vacancy of Sn beside an adatom of H in free-standing monolayer 1T-SnS2; HSE06 (remark: such sites, shapes and spins missed their lab check); out-of-plane height of H above the monolayer's outer atomic plane in the +1 charge state: 0.97 Å; Bader net charge on hydrogen in charge state +1: 0.03 e; μ_spin, net, at charge 0: 1 Bohr magnetons; H–S bond length to the nearest neighbor (q = 0): 1.35 Å; out-of-plane height of H above the monolayer's outer atomic plane in the 0 charge state: 0.92 Å; Bader net charge on hydrogen in charge state 0: 0.02 e